## reaction Ti(cyclo[CCHCHCHCHCH])(C6H6)* → Ti(C6H6)* + cyclo[CCHCHCHCHCH]* on Si-terminated TiSi(210) (axes b < c < a)
harmonic transition-state theory on RPBE//rev-vdW-DF2 results
remark: the saddle has no imaginary mode on a rigid slab
lg(k_rev/s⁻¹) at 300 °C, site-normalised, unit coverages: 4.7

## the reaction Ir(EtCp)(cod)* → Ir(cyclo[C(CHCH3)CHCHCHCH])(cod)* + H* on Ir(111), cod: 1,5-cyclooctadiene
harmonic transition-state theory on r²SCAN+rVV10//rev-vdW-DF2 results
remark: the same calculation in rev-vdW-DF2 missed its lab check on barriers; an adsorbate's ring lies on the surface, and has nearly left its metal
lg(k_rev/s⁻¹) at 300 °C, site-normalised, unit coverages: -18.4

## formation of CH3CHOH* and H* from CH3CH2OH* on the Rh(111) slab with EtCp preadsorbed at a surface density of 1.9 nm⁻², 1.57 nm² surface supercell
harmonic transition-state theory on RPBE//rev-vdW-DF2 results
lg(k_rev/s⁻¹) at 300 °C, site-normalised, unit coverages: 7.8

## elementary step SiHCl3* → SiHCl2* + Cl* on the Si-terminated (10-12) surface of NbSi2 at a preadsorbed Si coverage of 13.7 nm⁻², 1.53 nm² surface supercell
harmonic transition-state theory on optB88-vdW//rev-vdW-DF2 results
remark: the same calculation in rev-vdW-DF2 missed its lab check on clean surfaces' barriers; the surface itself rearranges; the layer has a lower arrangement that the search missed
lg(k_rev/s⁻¹) at 300 °C, site-normalised, unit coverages: -4.8

## SiH3Cl* → SiH2Cl* + H* step on IrSi(011) with Si termination, axes b < a < c, and 8.9 Cl per nm² preadsorbed, 1.57 nm² surface supercell
harmonic transition-state theory on rev-vdW-DF2 results
remark: this method missed its lab check on clean surfaces' barriers; the layer rearranges into a higher form than its reference, and a lower one may exist; the saddle has no imaginary mode on a rigid slab; DFT didn't follow the whole path
lg(k_rev/s⁻¹) at 300 °C, site-normalised, unit coverages: -1.3

## surface reaction SiH3CH3_ad → SiH2CH3_ad + H_ad on Si-terminated WSi2(112) (tetragonal phase) in the presence of 8.0 coadsorbed Cl per nm², 1.24 nm² surface supercell
harmonic transition-state theory on optB88-vdW//rev-vdW-DF2 results
remark: the same calculation in rev-vdW-DF2 missed its lab check on clean surfaces' barriers; the surface itself rearranges; the layer rearranges into a higher form than its reference, and a lower one may exist; the layer rearranges into a lower form than its reference; the layer has a lower arrangement that the search missed; counts from the reactant's rearranged layer; the top may be too high, as its layer is in a higher form than the reactant's; may include a further rebuilding of the surface
lg(k_rev/s⁻¹) at 300 °C, site-normalised, unit coverages: -1.3

## fragmentation of adsorbed Al(CH3)3Cl into Al(CH3)2Cl and CH3 adspecies on Al-terminated NiAl(100)
harmonic transition-state theory on RPBE//rev-vdW-DF2 results
lg(k_rev/s⁻¹) at 300 °C, site-normalised, unit coverages: 0.0

## formation of HCOO* and H* from HCOOH* on the Ru(10-15) slab with EtCp preadsorbed at a surface density of 1.8 nm⁻², 1.69 nm² surface supercell
harmonic transition-state theory on RPBE//rev-vdW-DF2 results
lg(k_rev/s⁻¹) at 300 °C, site-normalised, unit coverages: 0.7

## the reaction Si2H6* → SiH3SiH2* + H* on Si-terminated CoSi2(111) precovered with 1.8 PF3 per nm², 1.12 nm² cell
harmonic transition-state theory on r²SCAN+rVV10//rev-vdW-DF2 results
remark: the same calculation in rev-vdW-DF2 missed its lab check on clean surfaces' barriers; an adsorbed state may be short-lived; the barrier may be far too high, as the top wasn't joined to the reactant; no saddle, as the path falls straight to the products
lg(k_rev/s⁻¹) at 300 °C, site-normalised, unit coverages: 1.0

## Mo(NH3)(PF3)2_ads → Mo(PF3)2_ads + NH3_ads on Mo2N(001) (β phase, Mo/N surface termination)
harmonic transition-state theory on rev-vdW-DF2 results
remark: this method missed its lab check on barriers; the program warned about an electronic state
lg(k_rev/s⁻¹) at 300 °C, site-normalised, unit coverages: 5.3

## reaction Ni(iPr-dad)2* + O* → Ni(CH3CH(CH3)NCHCHNC(CH3)CH3)(iPr-dad)* + OH* on Ni(111), iPr-dad: 1,4-diisopropyl-1,4-diazabutadiene
harmonic transition-state theory on rev-vdW-DF2 results
remark: this method missed its lab check on barriers; close to its periodic image, so may depend on the cell's size
lg(k_rev/s⁻¹) at 300 °C, site-normalised, unit coverages: -2.7

## SiBrI3* → SiI3* + Br* on Si-terminated ZrSi2(021) (c < a < b)
harmonic transition-state theory on rev-vdW-DF2 results
remark: this method missed its lab check on barriers; the surface itself rearranges; only an estimate, as no saddle converged
lg(k_rev/s⁻¹) at 300 °C, site-normalised, unit coverages: -2.7
log10 of the reaction probability per incident gas molecule at 300 °C: 0.0

## surface reaction SiH2Cl2_ad → SiH2Cl_ad + Cl_ad on Si-terminated Mo3Si(110) in the presence of 5.9 coadsorbed I per nm², 1.35 nm² surface supercell
harmonic transition-state theory on rev-vdW-DF2 results
remark: this method missed its lab check on clean surfaces' barriers; the saddle has no imaginary mode on a rigid slab; the layer rearranges into a higher form than its reference, and a lower one may exist; DFT didn't follow the whole path
lg(k_rev/s⁻¹) at 300 °C, site-normalised, unit coverages: 7.6

## decomposition of SiBr2Cl2* to SiBr2Cl* and Cl* on the Sc/Si-terminated (010) surface of ScSi indexed with c < a < b
harmonic transition-state theory on optB88-vdW//rev-vdW-DF2 results
remark: the same calculation in rev-vdW-DF2 missed its lab check on barriers; it probably has a faster way to split; only an estimate, as no saddle converged; a reactant or product has no intact minimum
lg(k_rev/s⁻¹) at 300 °C, site-normalised, unit coverages: -23.2

## the reaction SiHCl3* → SiHCl2* + Cl* on Ni-terminated δ-Ni2Si(100) (axes b < a < c) precovered with 2.9 PF3 per nm², 1.05 nm² cell
harmonic transition-state theory on optB88-vdW//rev-vdW-DF2 results
remark: the same calculation in rev-vdW-DF2 missed its lab check on clean surfaces' barriers; the layer rearranges into a higher form than its reference, and a lower one may exist
lg(k_rev/s⁻¹) at 300 °C, site-normalised, unit coverages: 3.8
log10 of the reactive uptake coefficient at 300 °C, excluding site blocking by the layer: 0.0

## bond scission in adsorbed SiH3I yielding SiH3* + I* on the Ni/Si termination of NiSi(010) (Miller indices for b < a < c)
harmonic transition-state theory on optB88-vdW//rev-vdW-DF2 results
remark: the same calculation in rev-vdW-DF2 missed its lab check on barriers; a pose with a barely broken bond is lower; it probably has a faster way to split
lg(k_rev/s⁻¹) at 300 °C, site-normalised, unit coverages: 6.1

## reaction SiHCl3* → SiHCl2* + Cl* on Co/Si-terminated CoSi(100) precovered with 1.9 (EtCp) per nm², 1.56 nm² surface supercell
harmonic transition-state theory on optB88-vdW//rev-vdW-DF2 results
remark: the same calculation in rev-vdW-DF2 missed its lab check on clean surfaces' barriers; DFT didn't follow the whole path
lg(k_rev/s⁻¹) at 300 °C, site-normalised, unit coverages: 0.5

## reaction Ti(cyclo[CCHCHCHCH])Cl3* → TiCl3* + cyclo[CCHCHCHCH]* on Si/Ti-terminated C54-TiSi2(131) (axes a < b < c)
harmonic transition-state theory on optB88-vdW//rev-vdW-DF2 results
remark: the same calculation in rev-vdW-DF2 missed its lab check on barriers; the saddle has no imaginary mode on a rigid slab; close to its periodic image, so may depend on the cell's size; the barrier may be too low, as DFT didn't follow the whole path; the saddle is mainly another motion than the bond's breaking
lg(k_rev/s⁻¹) at 300 °C, site-normalised, unit coverages: -10.6

## *HCOOH + *F → *HCOO + *HF on Pt(111)
harmonic transition-state theory on r²SCAN+rVV10//rev-vdW-DF2 results
remark: the same calculation in rev-vdW-DF2 missed its lab check on barriers
lg(k_rev/s⁻¹) at 300 °C, site-normalised, unit coverages: 6.4

## reaction Zr(MeCp)* + H* → Zr* + MeCpH* on Al-terminated D023-ZrAl3(110), MeCpH: 1-methylcyclopentadiene
harmonic transition-state theory on r²SCAN+rVV10//rev-vdW-DF2 results
remark: the same calculation in rev-vdW-DF2 missed its lab check on barriers; the path's real top is probably higher; only an estimate, as no saddle converged
lg(k_rev/s⁻¹) at 300 °C, site-normalised, unit coverages: 7.9

## surface reaction SiH2I2_ad → SiH2I_ad + I_ad on Si-terminated NiSi2(111) in the presence of 15.6 coadsorbed Ni per nm², 1.15 nm² surface supercell
harmonic transition-state theory on RPBE//rev-vdW-DF2 results
lg(k_rev/s⁻¹) at 300 °C, site-normalised, unit coverages: 5.6
log10 of the reaction probability per incident gas molecule at 300 °C: 0.0

## adsorbed Ti(CH3)Cl splitting into adsorbed TiCl and adsorbed CH3 on the Al-terminated (110) facet of Al3Ti, precovered with 5.7 Al(CH3) nm⁻², 1.4 nm² surface supercell
harmonic transition-state theory on optB88-vdW//rev-vdW-DF2 results
remark: the same calculation in rev-vdW-DF2 missed its lab check on clean surfaces' barriers; the layer rearranges into a lower form than its reference; the layer has a lower arrangement that the search missed; the saddle has no imaginary mode on a rigid slab; the search may have missed a lower arrangement of the layer
lg(k_rev/s⁻¹) at 300 °C, site-normalised, unit coverages: 5.2

## the reaction Si(CH3)3(N(C(CH3)(NCH(CH3)2))(CH(CH3)2))* → Si(CH3)2(N(C(CH3)(NCH(CH3)2))(CH(CH3)2))* + CH3* on Co(0001)
harmonic transition-state theory on RPBE//rev-vdW-DF2 results
lg(k_rev/s⁻¹) at 300 °C, site-normalised, unit coverages: -11.8
log10 of the reaction probability per incident gas molecule at 300 °C: -42.5

## the reaction SiH3Cl* → SiH2Cl* + H* on Ru/Si-terminated CsCl-type RuSi(110) precovered with 7.2 Cl per nm², 0.97 nm² cell
harmonic transition-state theory on r²SCAN+rVV10//rev-vdW-DF2 results
remark: the same calculation in rev-vdW-DF2 missed its lab check on clean surfaces' barriers; the surface itself rearranges; the layer rearranges into a higher form than its reference, and a lower one may exist
lg(k_rev/s⁻¹) at 300 °C, site-normalised, unit coverages: 9.0
log10 of the reactive uptake coefficient at 300 °C, excluding site blocking by the layer: -0.1